Calculated properties

r²SCAN run on tetragonal Ga6Sn [P4/nbm, #125] finished: average volume per atom = 19.6 Å³ per atom
GGA-PBEsol run on monoclinic La5YSb6 [C2/m, #12] finished: average volume per atom = 32.7 Å³ per atom
PET-OMAD-S (machine-learned potential) run on Mg3PtAu2 [P4/mmm] finished: average volume per atom = 16.6 Å³ per atom
GGA-PBEsol run on orthorhombic RbKMn2Cl6 [Cmmm, #65] finished: average volume per atom = 24.4 Å³ per atom